Calculated properties

Q: What does ωB97M-V//ωB97X-D3(BJ) give for the gas-phase dissociation ZnEt2(AsH3)⁺ → ZnEt(AsH3) + C2H5⁺ (remark: not checked against measurements)?
A: The D(0 K) is 3.26 eV.

Q: What does ωB97M-V//ωB97X-D3(BJ) give for the gas-phase dissociation SnH2(PMe3)⁺ → SnH2 + PMe3⁺ (remark: not checked against measurements)?
A: The D(0 K) is 2.13 eV.

Task: estimate the ωB97M-V//ωB97X-D3(BJ) result for the fragmentation of gaseous SbO2Br⁺ to SbOBr⁺ and a neutral O atom (remark: not checked against measurements; unsure, as CCSD(T) disagrees).
Answer: D(0 K) 1.17 eV

Task: estimate the ωB97M-V//ωB97X-D3(BJ) result for the gas-phase dissociation Se(vinyl)2⁺ → Se(vinyl)⁺ (rearranged) + C2H3 (remark: not checked against measurements; a ground state's spin is unsure).
Answer: D(0 K) 3.67 eV

Q: What does ωB97M-V//ωB97X-D3(BJ) give for the gas-phase dissociation FeCpH⁻ → FeCp + H⁻ (remark: not checked against measurements; a ground state's spin is unsure)?
A: The D(0 K) is 3.34 eV.

Task: estimate the ωB97M-V//ωB97X-D3(BJ) result for the gas-phase dissociation CF3CH2⁺ (rearranged) → CH2=CF2 + F⁺ (parent molecule: 2,2,2-trifluoroethyl radical) (remark: not checked against measurements).
Answer: D(0 K) 11.19 eV

Task: estimate the ωB97M-V//ωB97X-D3(BJ) result for the gas-phase dissociation NH2Br⁻ (in loosely held pieces) → NH2⁻ + Br (remark: not checked against measurements).
Answer: D(0 K) 2.96 eV

Task: estimate the ωB97M-V//ωB97X-D3(BJ) result for the fragmentation of gaseous SiHFBrI⁺ to SiFBrI⁺ and a neutral H atom (remark: not checked against measurements).
Answer: D(0 K) 1.62 eV

Q: What does ωB97M-V//ωB97X-D3(BJ) give for CFI3⁻(g) → CFI2⁻(g) + I(g) (remark: not checked against measurements)?
A: The D(0 K) is 1.19 eV.

Q: What does ωB97M-V//ωB97X-D3(BJ) give for AsHCl2⁻(g) → AsHCl(g) + Cl⁻(g) (remark: not checked against measurements)?
A: The D(0 K) is 1.29 eV.

Q: What does ωB97M-V//ωB97X-D3(BJ) give for the gas-phase dissociation Et2S2⁻ → CH3CHSSCH2CH3 + H⁻ (parent molecule: diethyl disulfide) (remark: not checked against measurements)?
A: The D(0 K) is 3.37 eV.

Q: What does ωB97M-V//ωB97X-D3(BJ) give for the AsH2⁺ + CF3 dissociation channel of isolated AsH2(CF3)⁺ (remark: not checked against measurements)?
A: The D(0 K) is 2.00 eV.

Q: What does ωB97M-V//ωB97X-D3(BJ) give for the gas-phase dissociation LaF2⁻ → LaF + F⁻ (remark: not checked against measurements; spin-contaminated; the ion may have a lower form)?
A: The D(0 K) is 4.16 eV.

Q: What does ωB97M-V//ωB97X-D3(BJ) give for the gas-phase dissociation SnMe2I⁻ → SnMeI⁻ + CH3 (remark: not checked against measurements)?
A: The D(0 K) is 2.49 eV.

Task: estimate the ωB97M-V//ωB97X-D3(BJ) result for the gas-phase dissociation B(SiCl3)Cl2⁺ → B(SiCl3)Cl⁺ + Cl (remark: not checked against measurements).
Answer: D(0 K) 2.37 eV

Task: estimate the ωB97M-V//ωB97X-D3(BJ) result for the reaction WFCl3⁺(g) → WCl3(g) + F⁺(g) (remark: not checked against measurements).
Answer: D(0 K) 14.19 eV

Q: What does ωB97M-V//ωB97X-D3(BJ) give for the gas-phase dissociation BF3(NH3)⁺ (in loosely held pieces) → BF2(NH3) + F⁺ (remark: not checked against measurements)?
A: The D(0 K) is 14.22 eV.

Task: estimate the ωB97M-V//ωB97X-D3(BJ) result for PH3 loss from the weakly bound gas-phase complex GeCl2(PH3)⁻ to give GeCl2⁻ (remark: not checked against measurements).
Answer: D(0 K) 0.16 eV

Task: estimate the ωB97M-V//ωB97X-D3(BJ) result for the reaction RuHCl⁺(g) → RuH(g) + Cl⁺(g) (remark: not checked against measurements).
Answer: D(0 K) 7.96 eV

Task: estimate the ωB97M-V//ωB97X-D3(BJ) result for the gas-phase dissociation BH3(OMe2)⁺ → BH2(OMe2)⁺ + H (remark: not checked against measurements).
Answer: D(0 K) 0.38 eV

Task: estimate the ωB97M-V//ωB97X-D3(BJ) result for GaFI⁻(g) → GaF(g) + I⁻(g) (remark: not checked against measurements).
Answer: D(0 K) 0.80 eV

Task: estimate the ωB97M-V//ωB97X-D3(BJ) result for the gas-phase dissociation BMe2(StBu)⁻ → BMe(StBu) + CH3⁻ (remark: not checked against measurements; the ion is at best metastable).
Answer: D(0 K) 3.57 eV

Task: estimate the ωB97M-V//ωB97X-D3(BJ) result for the gas-phase dissociation MeCp⁻ → C6H6⁻ (SMILES CC1=CC=C[C]1) + H (parent molecule: methylcyclopentadienyl radical) (remark: not checked against measurements).
Answer: D(0 K) 4.87 eV

Task: estimate the ωB97M-V//ωB97X-D3(BJ) result for the gas-phase dissociation SiEt(NMe2)⁺ → SiEt + NMe2⁺ (remark: not checked against measurements; a ground state's spin is unsure; the ion is taken intact, though it has a lower isomer).
Answer: D(0 K) 5.36 eV

Q: What does ωB97M-V//ωB97X-D3(BJ) give for the gas-phase dissociation WF6(PMe3)⁺ (in loosely held pieces) → WF6⁺ + PMe3 (remark: not checked against measurements)?
A: The D(0 K) is 7.21 eV.

Q: What does ωB97M-V//ωB97X-D3(BJ) give for POF⁻(g) → PO(g) + F⁻(g) (remark: not checked against measurements)?
A: The D(0 K) is 3.02 eV.

Task: estimate the ωB97M-V//ωB97X-D3(BJ) result for the gas-phase dissociation ZnMe(GeH3)⁻ → Zn(GeH3)⁻ + CH3 (remark: not checked against measurements).
Answer: D(0 K) 1.52 eV

Task: estimate the ωB97M-V//ωB97X-D3(BJ) result for C2H4 loss from the weakly bound gas-phase complex Pt(C2H4)(CO)3⁻ to give Pt(CO)3⁻ (remark: not checked against measurements).
Answer: D(0 K) 0.13 eV

Q: What does ωB97M-V//ωB97X-D3(BJ) give for the gas-phase dissociation BH2(SMe)⁺ → BH(SMe)⁺ + H (remark: not checked against measurements)?
A: The D(0 K) is 1.79 eV.

Task: estimate the ωB97M-V//ωB97X-D3(BJ) result for the gas-phase dissociation AlH(PH3)⁻ → Al(PH3)⁻ + H (remark: not checked against measurements).
Answer: D(0 K) 2.89 eV

Q: What does ωB97M-V//ωB97X-D3(BJ) give for the gas-phase dissociation Ni(OH)(Me-amd)⁺ → Ni(OH)⁺ + Me-amd (Me-amd: N,N'-dimethylacetamidinato) (remark: not checked against measurements; a ground state's spin is unsure)?
A: The D(0 K) is 4.49 eV.

Q: What does ωB97M-V//ωB97X-D3(BJ) give for the fragmentation of gaseous SnBrI2⁺ to SnBrI⁺ and a neutral I atom (remark: not checked against measurements)?
A: The D(0 K) is 2.03 eV.